Computed values

Compound & Symmetry & Case & Functional & Remark & Result \\
\hline
GaIn$_5$Se$_2$Te$_4$ & P3m1 & neutral Te-site vacancy (V$_{\mathrm{Te}}$) (site 4 of 4), 36-atom cell & LDA & - & density of states N(E) averaged over approximately E$_F$ ± 0.4 eV 0.373 states/eV per atom \\
fluorite NpO$_2$ & - & - & r²SCAN & - & magnetic moment 1.00 μ_B/atom \\
BaCuN & P4$_2$/mmc & neutral N-site vacancy (V$_{\mathrm{N}}$), 24-atom cell, from the pure elements & r²SCAN & - & E$_{form}$ 1.87 eV \\
BeCu$_2$Se$_4$Si & I-42m & - & HSE06 & - & calculated largest eigenvalue gap in the neighborhood of the Fermi level 1.795 eV; calculated occupied-unoccupied gap 1.795 eV \\
Co$_2$GeHfSi & Cmcm & - & r²SCAN & - & density of states N(E) averaged over approximately E$_F$ ± 0.4 eV 0.537 states/eV per atom; excess enthalpy over a mechanical mixture of I4/mmm Co$_2$HfSi$_2$ and I4/mmm Co$_2$HfGe$_2$ 1.226 meV/atom \\
BiIn$_2$Ni$_2$ & P3m1 & - & AM05 & - & density of states N(E) averaged over approximately E$_F$ ± 0.4 eV 0.509 states/eV per atom \\
GeH$_3$Rb & P2$_1$/m & - & r²SCAN & - & Debye temperature (elastic) 196.0 K \\
BeHg$_3$Te$_4$ & I-42m & - & PBEsol & doubtful: the gap is so narrow that the bands may be crossed or inverted & calculated bandgap 0.08 eV \\